We ran ωB97M-V//ωB97X-D3(BJ) on gaseous Zr(SiH3)Cl2 (name: dichloro(silyl)zirconium) (remark: not checked against measurements) and found that its electron affinity E(optimized neutral) − E(optimized anion) is 1.80 eV.
When gaseous Mo(NtBu)2Me (name: bis(tert-butylimido)(methyl)molybdenum) is calculated with ωB97M-V//ωB97X-D3(BJ) (remark: not checked against measurements; a ground state's spin is unsure), the electron affinity E(optimized neutral) − E(optimized anion) is 1.26 eV and the vertical electron detachment energy of the anion is 1.36 eV.
When gaseous GaH3(thf) (name: trihydrido(tetrahydrofuran)gallium) is calculated with r²SCAN-D4//ωB97X-D3(BJ) (remark: not checked against measurements; the ion is at best metastable; a dipole-bound anion wouldn't show in this basis), the EA (adiabatic, anion made up of loosely associated fragments) is -0.02 eV.
We ran CCSD(T)//ωB97X-D3(BJ) on gaseous HfCp (name: (cyclopentadienyl)hafnium) (remark: not checked against measurements; spin-contaminated; more diffuse functions might bind the anion more) and found that its electron affinity E(optimized neutral) − E(optimized anion) is 0.39 eV and its vertical electron detachment energy of the anion is 0.35 eV.
We ran r²SCAN-D4//ωB97X-D3(BJ) on gaseous CH2ClCH2Cl (name: 1,2-dichloroethane) (remark: not checked against measurements) and found that its EA (adiabatic, anion made up of loosely associated fragments) is 0.81 eV and its VDE of the anionic complex of weakly interacting fragments is 3.31 eV.
When gaseous SiMeF (name: fluoro(methyl)silicon) is calculated with CCSD(T)//ωB97X-D3(BJ), the electron affinity E(optimized neutral) − E(optimized anion) is 0.36 eV.
When gaseous TeO2Cl2 (name: dichlorodioxotellurium) is calculated with B2GP-PLYP-D3(BJ)//ωB97X-D3(BJ), the electron affinity E(optimized neutral) − E(optimized anion) is 3.35 eV.
We ran CCSD(T)//ωB97X-D3(BJ) on gaseous ScCl2 (name: scandium dichloride) (remark: not checked against measurements; spin-contaminated) and found that its electron affinity E(optimized neutral) − E(optimized anion) is 1.76 eV.
We ran PBE0-D3(BJ)//ωB97X-D3(BJ) on gaseous SiHCl2I (name: dichloroiodosilane) (remark: not checked against measurements) and found that its electron affinity E(optimized neutral) − E(optimized anion) is 1.05 eV and its vertical electron detachment energy of the anion is 2.68 eV.
When gaseous ZrOI (name: iodooxozirconium) is calculated with ωB97M-V//ωB97X-D3(BJ) (remark: not checked against measurements; spin-contaminated), the electron affinity E(optimized neutral) − E(optimized anion) is 1.62 eV.
We ran ωB97M-V//ωB97X-D3(BJ) on gaseous SnMe3(CF3) (name: trimethyl(trifluoromethyl)tin) (remark: not checked against measurements; the ion is at best metastable; a dipole-bound anion wouldn't show in this basis) and found that its electron affinity E(optimized neutral) − E(optimized anion) is -0.10 eV.
We ran PBE0-D3(BJ)//ωB97X-D3(BJ) on gaseous SiHF3 (name: trifluorosilane) (remark: this method's mean absolute error is over its lab check's limit; the ion is at best metastable) and found that its electron affinity E(optimized neutral) − E(optimized anion) is -0.59 eV.
We ran ωB97M-V//ωB97X-D3(BJ) on gaseous TaF4(SMe2) (name: (dimethyl sulfide)tetrafluorotantalum) (remark: not checked against measurements) and found that its EA (adiabatic, anion made up of loosely associated fragments) is 1.48 eV.
When gaseous Si(OMe)3(O2CH) (name: (formato)trimethoxysilane) is calculated with r²SCAN-D4//ωB97X-D3(BJ) (remark: not checked against measurements; the ion is at best metastable), the electron affinity E(optimized neutral) − E(optimized anion) is -0.22 eV and the vertical electron detachment energy of the anion is 2.01 eV.
When gaseous Co(iPr-amd) (name: (N,N'-diisopropylacetamidinato)cobalt) is calculated with r²SCAN-D4//ωB97X-D3(BJ) (remark: not checked against measurements; a ground state's spin is unsure), the electron affinity E(optimized neutral) − E(optimized anion) is 0.63 eV and the vertical electron detachment energy of the anion is 0.81 eV.
When gaseous WOCl3(SMe2) (name: trichloro(dimethyl sulfide)oxotungsten) is calculated with ωB97M-V//ωB97X-D3(BJ) (remark: not checked against measurements), the electron affinity E(optimized neutral) − E(optimized anion) is 1.97 eV.
When gaseous Si(iPr)F2 (name: difluoro(isopropyl)silicon) is calculated with PBE0-D3(BJ)//ωB97X-D3(BJ) (remark: this method's mean absolute error is over its lab check's limit), the electron affinity E(optimized neutral) − E(optimized anion) is 1.54 eV.
We ran ωB97M-V//ωB97X-D3(BJ) on gaseous ZnMe(NiPr2) (name: (diisopropylamido)(methyl)zinc) (remark: not checked against measurements; the ion is at best metastable) and found that its electron affinity E(optimized neutral) − E(optimized anion) is -0.44 eV and its vertical electron detachment energy of the anion is 0.50 eV.
When gaseous CH3CHC(O)CH3 is calculated with ωB97M-V//ωB97X-D3(BJ) (remark: not checked against measurements), the electron affinity E(optimized neutral) − E(optimized anion) is 1.46 eV.
When gaseous Mo(tBu)Cl5 (name: (tert-butyl)pentachloromolybdenum) is calculated with ωB97M-V//ωB97X-D3(BJ) (remark: not checked against measurements; far from the other functionals; spin-contaminated; lacks the spin-orbit correction; the neutral has a lower form), the adiabatic electron affinity EA_ad (anion undergoes rearrangement) is 4.60 eV.
We ran B2GP-PLYP-D3(BJ)//ωB97X-D3(BJ) on gaseous SiH(NH2) (name: amidohydridosilicon) (remark: not checked against measurements; more diffuse functions might bind the anion more; the ion is at best metastable) and found that its electron affinity E(optimized neutral) − E(optimized anion) is -0.11 eV and its vertical electron detachment energy of the anion is 0.11 eV.
When gaseous GeMe2(O2CH) (name: (formato)dimethylgermanium) is calculated with ωB97M-V//ωB97X-D3(BJ) (remark: not checked against measurements), the adiabatic electron affinity EA_ad (anion undergoes rearrangement) is 2.12 eV.
When gaseous Hf(OtBu)4 (name: tetrakis(tert-butoxo)hafnium) is calculated with r²SCAN-D4//ωB97X-D3(BJ) (remark: not checked against measurements; the ion is at best metastable), the electron affinity E(optimized neutral) − E(optimized anion) is -0.52 eV and the vertical electron detachment energy of the anion is 1.64 eV.
When gaseous ZnMe(CH2SiMe3) (name: methyl(trimethylsilylmethyl)zinc) is calculated with PBE0-D3(BJ)//ωB97X-D3(BJ) (remark: not checked against measurements; more diffuse functions might bind the anion more; the ion is at best metastable), the electron affinity E(optimized neutral) − E(optimized anion) is -0.27 eV and the vertical electron detachment energy of the anion is 0.24 eV.
We ran PBE0-D3(BJ)//ωB97X-D3(BJ) on gaseous Et2S2 (name: diethyl disulfide) (remark: this method's mean absolute error is over its lab check's limit) and found that its electron affinity E(optimized neutral) − E(optimized anion) is 0.20 eV.
We ran ωB97M-V//ωB97X-D3(BJ) on gaseous In(SiMe3) (name: (trimethylsilyl)indium) (remark: not checked against measurements) and found that its electron affinity E(optimized neutral) − E(optimized anion) is 0.60 eV.
When gaseous C6H6N (SMILES [NH]c1ccccc1) is calculated with ωB97M-V//ωB97X-D3(BJ) (remark: not checked against measurements), the electron affinity E(optimized neutral) − E(optimized anion) is 1.56 eV.
When gaseous CHF2CF2CHF2 (name: 1,1,2,2,3,3-hexafluoropropane) is calculated with r²SCAN-D4//ωB97X-D3(BJ) (remark: not checked against measurements; the ion is at best metastable), the EA (adiabatic, anion made up of loosely associated fragments) is 0.09 eV and the VDE of the anionic complex of weakly interacting fragments is 4.40 eV.
When gaseous Hf(NEtMe)2 (name: bis(ethylmethylamido)hafnium) is calculated with B2GP-PLYP-D3(BJ)//ωB97X-D3(BJ) (remark: not checked against measurements; more diffuse functions might bind the anion more), the electron affinity E(optimized neutral) − E(optimized anion) is -0.02 eV and the vertical electron detachment energy of the anion is 0.12 eV.
We ran PBE0-D3(BJ)//ωB97X-D3(BJ) on gaseous TaH2F2 (name: difluorodihydridotantalum) (remark: not checked against measurements; a ground state's spin is unsure) and found that its electron affinity E(optimized neutral) − E(optimized anion) is 0.60 eV and its vertical electron detachment energy of the anion is 1.22 eV.
When gaseous Ni(CO)3(PMe3) (name: tricarbonyl(trimethylphosphine)nickel) is calculated with PBE0-D3(BJ)//ωB97X-D3(BJ) (remark: not checked against measurements; the double hybrid and the other functionals disagree; the ion is at best metastable; a dipole-bound anion wouldn't show in this basis), the electron affinity E(optimized neutral) − E(optimized anion) is -0.31 eV.
We ran PBE0-D3(BJ)//ωB97X-D3(BJ) on gaseous HfCp2(OMe) (name: bis(cyclopentadienyl)(methoxo)hafnium) (remark: not checked against measurements; more diffuse functions might bind the anion more; the ion is at best metastable) and found that its electron affinity E(optimized neutral) − E(optimized anion) is -0.02 eV and its vertical electron detachment energy of the anion is 0.05 eV.